Computed values

Crystal	Case	Theory	Mean in-plane 2D stress (positive = tensile) [N/m]
GeSSe	sheet, biaxially strained in plane by -1.5%	LAK	-1.846
ZrTiSe2Te2	sheet, +3% biaxial strain in its plane	r²SCAN	1.739